{"compound": "Li4SeO5", "space_group": "C2/c, No. 15", "system": "(001) surface, 11.6 Å film", "method": "DFT (LDA)", "E_vac − E_CBM [eV]": 2.85}
{"compound": "Sn3Ti6ZrSi", "space_group": "R3m, No. 160", "method": "DFT-r2SCAN", "formation energy [eV/atom]": -0.51}
{"compound": "Bi2Cs3", "space_group": "C2/c, No. 15", "system": "point defect Sn_Bi, 25% Sn", "method": "DFT-HSE06", "density of states within about 0.4 eV of the Fermi energy [states/eV per atom]": 0.735}
{"compound": "GaNi4Ta", "space_group": "C2/m, No. 12", "system": "(010) surface, 3.9 Å film", "method": "HSEsol", "computed electronic band gap [eV]": 0.00}
{"compound": "thortveitite-type scandium digermanate", "system": "point defect Ru_Ge, 1 in 6", "method": "DFT-PBEsol", "computed E_gap (HOMO-LUMO) [eV]": 0.803}
{"compound": "CoRuMgSi", "space_group": "F-43m, No. 216", "system": "(110) surface, 10.3 Å film", "method": "HISS", "electron work function [eV]": 4.13}
{"compound": "2H-CuYO2", "system": "(11-20) surface, 3.5 Å film", "method": "DFT-r2SCAN", "IP [eV]": 4.83}
{"compound": "InAuSc", "space_group": "P-6m2, No. 187", "system": "(11-20) surface, 4.7 Å film", "method": "DFT-HSE06", "electron work function [eV]": 3.99}
{"compound": "AlB3N4", "space_group": "R3m, No. 160", "method": "DFT-r2SCAN", "lattice constant a [angstrom]": 2.702, "unit-cell edge length c [angstrom]": 26.58}
{"compound": "CuRh5Sc2B2", "space_group": "P4/mbm, No. 127", "system": "point defect Ni_Cu, 1 in 4", "method": "DFT-PBEsol", "density of states within about 0.4 eV of the Fermi energy [states/eV per atom]": 0.551}
{"compound": "AlNb5", "space_group": "Cmmm, No. 65", "system": "(010) surface, 6.8 Å film", "method": "DFT-PBEsol", "electron work function [eV]": 4.88}
{"compound": "Ac2MgO4", "space_group": "I4/mmm, No. 139", "method": "PBE0-1/3", "computed widest gap in the density of states around E_F [eV]": 5.287, "computed E_gap (HOMO-LUMO) [eV]": 5.287}